Calculated properties

Ba3CdO4 (space group Cmmm), on the lattice of Ba3SrO4 | PBEsol | effective mass of electrons 0.30 m0
Ti2Si5C7 (space group R3m), -0.75% biaxial strain in the (0001) plane | PBEsol | harmonic mean of the directional hole effective masses 0.880 m0 | E(ε) − E(0) 1.903 meV atom⁻¹ | average of the two in-plane principal stresses (tension taken as positive) -3.638 GPa
CdMg2ZnTe4 (space group Pmm2) | HSE06 | E_f -0.81 eV atom⁻¹
Y3Sc3Al2N8 (space group R3m) | PBEsol | volume per atom 11.6 Å3/atom
CSe2 (space group P63/mmc) | r2SCAN+rVV10 | 589 nm reflectivity 41.46 % | refractive index at 589 nm 3.340 | k (589 nm) 1.996 | refractive index at 193 nm 0.820 | k (193 nm) 2.499
TaW3Cu2 (space group Cmmm) | LDA | volume per atom 14.4 Å3/atom
CsCl-type PbSe, at 2 GPa | MS-B86bl | average Fermi velocity 5.094 10⁵ m/s
C28H26N4S4 (space group P-1) | LDA | calculated Eg^dir 0.775 eV
Cu4Si (space group I4/m) | r2SCAN+D3(BJ)-ATM | E_f -0.06 eV atom⁻¹
Sb2Se2Te (space group R-3m), +1% uniaxial strain along [0001] | HSE06+D3 | calculated Eg^dir 0.929 eV | E(ε) − E(0) 0.151 meV atom⁻¹ | uniaxial stress (tension positive) 0.223 GPa
Hg3HfSe2Br6 (space group P21/c), +1.12% shear strain between [100] and [010] | r2SCAN50 | calculated energy band gap 5.69 eV
TiZr3S4Se4 (space group P3m1) | r2SCAN+D3(BJ) | elastic tensor component C44 5.56 GPa | Poisson's ratio (Voigt–Reuss–Hill average) 0.292